Computed values

crystal, system, theory, remark, result
bare Ru(0001), "reaction TiCl4 → TiCl3* + Cl* at a full inhibitor layer of acetic acid (bound by AcOH → C2H3O2* + ½ H2; 7.6 per nm²), 1.57 nm² cell", optB88-vdW//r2SCAN+rVV10, "not checked against measurements; the inhibitors move aside, over an unknown barrier", "apparent barrier (transition state vs. separated reactants) 1.54 eV; inhibitor-induced shift in transition-state energy (inhibited minus uninhibited surface, each at its best site) 4.21 eV; ΔE_rxn (separated reactants → adsorbed products) 0.63 eV"
Si36O75H6 model of amorphous SiO2 with a 1:6 OH-to-Si ratio, "reaction Si-OH + NH3 → Si-NH2 + H2O of one molecule with one Si-OH bond, averaged over 3 representative bonds", r2SCAN+rVV10, "barely checked against measurements; the glass is a bond-switching model; probably about 0.2 eV too low, to judge by coupled cluster on molecules", barrier height ΔE‡ relative to the infinitely separated molecule and glass 1.23 eV; activation energy relative to the molecule's lowest-energy state next to the bond 1.63 eV
bare W(110), "reaction Hf(NEtMe)4 → C12H31HfN4* + H* (by C-H scission; Hf(NEtMe)4 = tetrakis(ethylmethylamido)hafnium) at a full inhibitor layer of butanal (bound by butanal → C4H7O* + ½ H2; 4.0 per nm²), less one molecule per cell,, 1.48 nm² cell", rev-vdW-DF2//r2SCAN+rVV10, not checked against measurements, "apparent barrier (transition state vs. separated reactants) -0.08 eV; activation barrier relative to the adsorbed state 0.84 eV; inhibitor-induced shift in transition-state energy (inhibited minus uninhibited surface, each at its best site) 2.75 eV"
amorphous SiO2 with 4.1 OH per 100 Å² of surface, "reaction O-H* + MoCl5 → O-MoCl4* + HCl at a full inhibitor layer of acetic acid (bound by AcOH + OH* → C2H3O2* + H2O; 3.4 per nm²), less one molecule per cell,, 1.45 nm² supercell", HSE06-D3(BJ)//r2SCAN+rVV10, not checked against measurements; one patch of a glass that a learned potential made; the slab has a lower form, "apparent barrier (transition state vs. separated reactants) 0.13 eV; activation barrier relative to the adsorbed state 1.23 eV; inhibitor-induced shift in transition-state energy (inhibited minus uninhibited surface, each at its best site) 0.64 eV; ΔE_rxn (separated reactants → adsorbed products) -0.64 eV; reaction energy from the separated reactants to the separated products -0.41 eV"
a-Si3N4 with an areal density of 4.3 per nm² for NH2 and 4.3 per nm² for NH, "reaction N-H* + Hf(NMe2)4 → N-Hf(NMe2)3* + HNMe2 (Hf(NMe2)4 = tetrakis(dimethylamido)hafnium) at a full inhibitor layer of butylamine (bound by BuNH2 → C4H11N*; 1.7 per nm²), 1.16 nm² supercell", ωB97M-V//r2SCAN+rVV10, not checked against measurements; its edge-sharing tetrahedra may be unusually reactive; one patch of a glass that a learned potential made; the reference layer relaxed to a lower form; the slab has a lower form, "apparent barrier (transition state vs. separated reactants) -0.95 eV; activation barrier relative to the adsorbed state 0.49 eV; inhibitor-induced shift in transition-state energy (inhibited minus uninhibited surface, each at its best site) 0.03 eV; ΔE_rxn (separated reactants → adsorbed products) -1.77 eV; reaction energy from the separated reactants to the separated products -1.21 eV"
hydrogenated amorphous silicon carbide (SiC:H) with 42% H (modelled as Si40C44H60), "reaction Si-Si + HCl → Si-Cl + H-Si of one molecule with one Si-Si bond, mean over 3 typical bonds", rev-vdW-DF2 on r2SCAN+rVV10 geometries, "barely checked against measurements; the glass is a bond-switching model; probably about 0.2 eV too low, to judge by coupled cluster on molecules; many such bonds gave no path", barrier height ΔE‡ relative to the infinitely separated molecule and glass 1.61 eV; activation energy relative to the molecule's lowest-energy state next to the bond 1.43 eV
amorphous Al2O3 with 7.2 OH per nm², "reaction O-H* + MoCl5 → O-MoCl4* + HCl at a full inhibitor layer of butylphosphonic acid (bound by BuPO3H2 + OH* → PC4H10O3* + H2O; 5.4 per nm²), less one molecule per cell,, 1.11 nm² cell", HSE06-D3(BJ)//r2SCAN+rVV10, "not checked against measurements; from a constrained structure, not a true saddle; one patch of a glass that a learned potential made; the reference layer relaxed to a lower form; the slab has a lower form; the true top may be higher", "apparent barrier (transition state vs. separated reactants) 1.28 eV; activation barrier relative to the adsorbed state 2.85 eV; inhibitor-induced shift in transition-state energy (inhibited minus uninhibited surface, each at its best site) 2.72 eV"
amorphous Ta2O5 with 4.7 OH per nm², "reaction MoCl5 → MoCl4* + Cl* at a full inhibitor layer of acetylacetone (enol) (bound by Hacac + OH* → C5H7O2* + H2O; 3.1 per nm²), 1.27 nm² cell", r2SCAN+rVV10, "not checked against measurements; from a constrained structure, not a true saddle; one patch of a glass that a learned potential made; other bonds change too; the slab has a lower form", apparent barrier (transition state vs. separated reactants) -0.53 eV; activation barrier relative to the adsorbed state 0.56 eV
bare Mo(110), "reaction Mo(NtBu)2(NMe2)2 → Mo(NtBu)(NMe2)2* + NtBu* (Mo(NtBu)2(NMe2)2 = bis(tert-butylimido)bis(dimethylamido)molybdenum) at a full inhibitor layer of butanethiol (bound by BuSH → C4H9S* + ½ H2; 5.9 per nm²), less one molecule per cell,, 1.54 nm² cell", r2SCAN+rVV10, "not checked against measurements; a surface atom is drawn up, over an unknown barrier; from a constrained structure, not a true saddle; its electronic state is in doubt", "apparent barrier (transition state vs. separated reactants) 5.89 eV; activation barrier relative to the adsorbed state 6.60 eV; inhibitor-induced shift in transition-state energy (inhibited minus uninhibited surface, each at its best site) 10.72 eV"
amorphous HfO2 with 6.7 OH per 100 Å² of surface, "reaction [C4H10N]* + HfCl4 → Cl* + [C4H10N]HfCl3 at a full inhibitor layer of butylamine (bound by BuNH2 + OH* → C4H10N* + H2O; 4.2 per nm²), less one molecule per cell,, 1.19 nm² supercell", HSE06-D3(BJ)//r2SCAN+rVV10, "not checked against measurements; from a constrained structure, not a true saddle; one patch of a glass that a learned potential made; the constraint may raise the top; the products lie above the transition state", apparent barrier (transition state vs. separated reactants) -1.07 eV
bare platinum(111), "reaction Mo(CO)6 → Mo(CO)5* + CO*, 1.07 nm² supercell", optB88-vdW//r2SCAN+rVV10, r2SCAN+rVV10 missed its lab check on barriers; its electronic state is in doubt, apparent barrier (transition state vs. separated reactants) -2.05 eV
bare TiN(100), "reaction [C4H9S]* + ZrCl4 → Cl* + [C4H9S]ZrCl3* at a full inhibitor layer of butanethiol (bound by BuSH → C4H9S* + ½ H2; 5.6 per nm²), less one molecule per cell,, 1.78 nm² cell", rev-vdW-DF2//r2SCAN+rVV10, "not checked against measurements; from a constrained structure, not a true saddle; the reference layer relaxed to a lower form", apparent barrier (transition state vs. separated reactants) 0.89 eV
otherwise H-covered 4H-SiC(0001), "reaction CH3Cl(g) → CH3* + Cl* (dissociative adsorption) at two neighbouring top atoms (bare Si and bare Si), 0.98 nm² cell", RPBE//r2SCAN+rVV10, r2SCAN+rVV10 missed its lab check on barriers; a spin crossing wasn't calculated; its electronic state is in doubt, apparent activation energy (TS relative to the separated reactants) 0.38 eV
amorphous TiO2 with 4.1 OH per 100 Å² of surface, "reaction Ru(tmm)(CO)3 → Ru(tmm)(CO)2* + CO (Ru(tmm)(CO)3 = tricarbonyl(trimethylenemethane)ruthenium) at a full inhibitor layer of bis(dimethylamino)dimethylsilane (bound by SiMe2(NMe2)2 + H* → SiC4H12N* + C2H7N; 2.0 per nm²), 1.46 nm² supercell", HSE06-D3(BJ)//r2SCAN+rVV10, not checked against measurements; one patch of a glass that a learned potential made, "apparent barrier (transition state vs. separated reactants) 1.41 eV; activation barrier relative to the adsorbed state 2.08 eV; inhibitor-induced shift in transition-state energy (inhibited minus uninhibited surface, each at its best site) 0.60 eV; ΔE_rxn (separated reactants → adsorbed products) 1.11 eV; reaction energy from the separated reactants to the separated products 1.29 eV"
B- and P-doped silica glass with B:P:Si = 3:2:14 (simulated as Si28B6P4O75), "reaction B-O + NH3 → B-NH2 + H-O of one molecule with one B-O bond, one scissile bond (1.38 Å, chosen for a low TS), attacked B center bound to 3 O, leaving-group O to 1 B and 1 P at 140° to the scissile bond", r2SCAN on r2SCAN+rVV10 geometries, "barely checked against measurements; the glass is a bond-switching model; other bonds change too; probably about 0.2 eV too low, to judge by coupled cluster on molecules", barrier height ΔE‡ relative to the infinitely separated molecule and glass 0.31 eV; activation energy relative to the molecule's lowest-energy state next to the bond 1.00 eV
hydroxylated m-ZrO2(-111) with 4.5 × 10¹⁴ bridging OH/cm², "reaction [C4H8O]H* + HfCl4 → [C4H8O]HfCl3* + HCl at a full inhibitor layer of butanal (bound by butanal + H* → C4H9O*; 3.0 per nm²), 1.33 nm² supercell", HSE06-D3(BJ)//r2SCAN+rVV10, not checked against measurements; an unconfirmed saddle, apparent barrier (transition state vs. separated reactants) -1.42 eV; activation barrier relative to the adsorbed state 0.32 eV
Si32C16O48H32 supercell representing OSG (SiCOH) with one CH2 bridge per three oxygen bridges, "reaction Si-O + HCl → Si-Cl + H-O of one molecule with one Si-O bond, averaged over 3 representative bonds", r2SCAN on r2SCAN+rVV10 geometries, "barely checked against measurements; the glass is a bond-switching model; probably about 0.2 eV too low, to judge by coupled cluster on molecules; at some sites the attacked bond doesn't fully break; a higher saddle may lie on the way; at some sites a higher saddle may lie on the way", barrier height ΔE‡ relative to the infinitely separated molecule and glass 1.86 eV; activation energy relative to the molecule's lowest-energy state next to the bond 1.93 eV
pristine C54-TiSi2(001), "reaction MoO2Br2 → MoO2* + Br* + Br* (in which further bonds part too), 1.57 nm² supercell", r2SCAN+rVV10, this method missed its lab check on barriers; a lower path may exist; its electronic state is in doubt; other bonds change too; the slab has a lower form, apparent barrier (transition state vs. separated reactants) -5.74 eV
bare copper(111), "reaction [C6H6N]* + RuCp2 → C5H5* + [C6H6N]Ru(C5H5) (RuCp2 = bis(cyclopentadienyl)ruthenium) at a full inhibitor layer of aniline (bound by aniline → C6H6N* + ½ H2; 5.4 per nm²), less one molecule per cell,, 1.48 nm² supercell", rev-vdW-DF2//r2SCAN+rVV10, "not checked against measurements; a higher saddle may lie on the way; a lower path may exist; an inhibitor lifts off the surface, over an unknown barrier; from a constrained structure, not a true saddle", apparent barrier (transition state vs. separated reactants) 3.65 eV; activation barrier relative to the adsorbed state 4.19 eV
"Si(100)-(2×1), with one H on each dimer atom, carrying the product of MoO2Br2 → MoOBr2(H)* + O* (with what it took from the surface in brackets)", "reaction MoHOBr2* + H2 → MoH2OBr* + HBr, 1.18 nm² supercell", HSE06-D3(BJ)//r2SCAN+rVV10 with a ωB97M-V cluster correction, not checked against measurements, apparent barrier (transition state vs. separated reactants) 0.74 eV; ΔE_rxn (separated reactants → adsorbed products) 0.18 eV; reaction energy from the separated reactants to the separated products 0.43 eV; product desorption energy 0.25 eV
"amorphous MoO3 with an OH density of 4.1 nm⁻², as a model of native Mo oxide", "reaction O-H* + Mo(cht)(CO)3 → O-Mo(CO)3(cht·H)* (Mo(cht)(CO)3 = tricarbonyl(cycloheptatriene)molybdenum), 1.46 nm² supercell", HSE06-D3(BJ)//r2SCAN+rVV10, r2SCAN+rVV10 missed its lab check on barriers; its electronic state is in doubt; one patch of a glass that a learned potential made, apparent barrier (transition state vs. separated reactants) 1.09 eV
wurtzite CoO(0001) with 5.7 bridging OH per nm² (a model of cobalt's native oxide), "reaction MoCl5 → MoCl4* + Cl*, 1.40 nm² cell", r2SCAN+rVV10, this method missed its lab check on barriers; a higher saddle may lie on the way; a lower path may exist; other bonds change too, apparent barrier (transition state vs. separated reactants) -4.08 eV
amorphous Zn2SiO4 network, "reaction Zn-O + H2O → Zn-OH + H-O of one molecule with one Zn-O bond, one scissile bond of 1.93 Å picked for a low-energy TS, attacked Zn centre bearing 4 O, departing O bearing 1 Si and 2 Zn at 107° and 117° to the scissile bond", PBE0-D3(BJ) on r2SCAN+rVV10 geometries, "barely checked against measurements; a learned potential made the glass; other bonds change too; probably about 0.2 eV too low, to judge by coupled cluster on molecules; the search is unsure in glasses with a metal; the attacked bond doesn't fully break", barrier height ΔE‡ relative to the infinitely separated molecule and glass -0.74 eV
amorphous Al2SiO5 network, "reaction Al-O + H2O → Al-OH + H-O of one molecule with one Al-O bond, breaking one 1.92 Å bond, chosen for its low saddle-point energy, between an attacked Al with 5 O ligands and a leaving O linking 3 Al at 124° and 127° to the bond", r2SCAN on r2SCAN+rVV10 geometries, "barely checked against measurements; a learned potential made the glass; probably about 0.2 eV too low, to judge by coupled cluster on molecules; the search is unsure in glasses with a metal; a higher saddle may lie on the way", barrier height ΔE‡ relative to the infinitely separated molecule and glass -0.99 eV; activation energy relative to the molecule's lowest-energy state next to the bond 0.53 eV